Computed values

| Compound | Space group | Method | Remark | Result |
|---|---|---|---|---|
| PdRb2F2Cl2 | Pmm2, no. 25 | DFT (PBEsol) | doubtful | hole effective mass (harmonic mean over directions) 2.246 m_0 |
| Ga5P4Sb | Cm | DFT (PBEsol) | doubtful | hole effective mass (harmonic mean over directions) 0.174 m_0 |
| Ba4ZnO5 | I4 | DFT (PBEsol) | - | hole effective mass (harmonic mean over directions) 1.441 m_0 |
| Al3P2As | C222, no. 21 | r²SCAN+SOC | - | hole effective mass (harmonic mean over directions) 0.332 m_0 |
| Pb3MgS2Se2 | Pmm2, no. 25 | vdW-DF2 | doubtful | hole effective mass (harmonic mean over directions) 0.252 m_0 |
| YMgNS | P4/mmm, no. 123 | DFT (PBEsol) | - | hole effective mass (harmonic mean over directions) 0.325 m_0; polycrystalline shear modulus in the Voigt-Reuss-Hill approximation 80.61 GPa; aggregate Young's modulus Y (VRH) 195.5 GPa; C11 274.9 GPa; C12 70.31 GPa |
| K3H2Br | P-3m1, no. 164 | PBEsol+D3(BJ)-ATM | doubtful | hole effective mass (harmonic mean over directions) 2.500 m_0 |
| WGaScO6 | P-31c, no. 163 | r2SCAN meta-GGA | - | hole effective mass (harmonic mean over directions) 1.099 m_0 |
| SnBePAs | Cc, no. 9 | LAK | - | hole effective mass (harmonic mean over directions) 0.235 m_0 |
| Tl2PtBr5Cl | I4mm | WC | doubtful | hole effective mass (harmonic mean over directions) 0.972 m_0 |
| Rb2NaTeH | P4/mmm | DFT-LDA | - | hole effective mass (harmonic mean over directions) 0.552 m_0 |
| Be2MgSe3 | Cc, no. 9 | r2SCAN meta-GGA | - | hole effective mass (harmonic mean over directions) 0.488 m_0 |
| Ag4NaCl5 | I4/mmm, no. 139 | r²SCAN+D4 | - | hole effective mass (harmonic mean over directions) 0.804 m_0 |
| MgSbSeSI | C2/m | AK13 | - | hole effective mass (harmonic mean over directions) 1.401 m_0 |
| VAu3Te4 | P-43m, no. 215 | DFT (PBEsol) | - | hole effective mass (harmonic mean over directions) 0.269 m_0; polycrystalline shear modulus in the Voigt-Reuss-Hill approximation 14.05 GPa; aggregate Young's modulus Y (VRH) 36.21 GPa; C11 48.20 GPa; C12 18.71 GPa |
| silver dithionate | P2_1/m, no. 11 | DFT (PBEsol) | - | hole effective mass (harmonic mean over directions) 1.357 m_0; polycrystalline shear modulus in the Voigt-Reuss-Hill approximation 18.06 GPa; aggregate Young's modulus Y (VRH) 48.46 GPa; ν (Hill average) 0.341; polycrystalline longitudinal sound velocity 3.867 km/s |
| BaPBiO6 | P312 | r2SCAN meta-GGA | doubtful | hole effective mass (harmonic mean over directions) 5.013 m_0 |
| BiGaSr2O6 | C2/m, no. 12 | r2SCAN meta-GGA | doubtful | hole effective mass (harmonic mean over directions) 1.707 m_0 |
| KHg2InSe4 | I222 | DFT (PBEsol) | - | hole effective mass (harmonic mean over directions) 1.197 m_0; polycrystalline shear modulus in the Voigt-Reuss-Hill approximation 9.21 GPa; aggregate Young's modulus Y (VRH) 23.85 GPa; ν (Hill average) 0.295; polycrystalline longitudinal sound velocity 2.296 km/s |
| Bi3SbSi2O10 | P1, no. 1 | r2SCAN meta-GGA | doubtful | hole effective mass (harmonic mean over directions) 1.692 m_0 |
| ordered Mg0.25Zn0.25Cd0.5Se | Cm, no. 8 | r2SCAN meta-GGA | - | hole effective mass (harmonic mean over directions) 0.350 m_0; maximum zone-centre vibrational frequency of the computational cell 290.5 cm⁻¹ |
| AuNa3O | Pm-3m, no. 221 | DFT (PBEsol) | - | hole effective mass (harmonic mean over directions) 0.611 m_0; polycrystalline shear modulus in the Voigt-Reuss-Hill approximation 21.64 GPa; aggregate Young's modulus Y (VRH) 53.69 GPa; C11 69.26 GPa; C12 17.09 GPa |
| ordered Na0.5Li1.5O | Pn-3m, no. 224 | DFT-LDA | doubtful | hole effective mass (harmonic mean over directions) 1.542 m_0 |
| Ca4SiGeO8 | F222 | HISS | - | hole effective mass (harmonic mean over directions) 1.708 m_0; polycrystalline shear modulus in the Voigt-Reuss-Hill approximation 49.63 GPa; aggregate Young's modulus Y (VRH) 128.9 GPa; maximum zone-centre vibrational frequency of the computational cell 939.7 cm⁻¹; ν (Hill average) 0.299; polycrystalline longitudinal sound velocity 7.098 km/s |